First-principles data

According to DFT-HSE06, oxygen vacancy with incorporated hydrogen near the interface between amorphous HfO2 and the amorphous InGaZn4O7 beneath it (d_int = 0.6 Å (in a-InGaZn4O7, from interface #1)) (remark: one site in one model; a nearby site is lower; a lower state of another sort isn't counted; includes a wider rearrangement of the stack; a lower structure may be missing; the passivant doesn't stay bonded at the defect; its depth differs with its charge; not checked against measurements) has an E_b (positive if bound) vs. interstitial H 5.8 Å into amorphous InGaZn4O7, E_F at the valence band maximum of amorphous InGaZn4O7 of 1.53 eV and a binding energy (positive if bound) relative to interstitial H 5.8 Å into the amorphous InGaZn4O7, Fermi level at the CBM of amorphous InGaZn4O7 of 1.53 eV.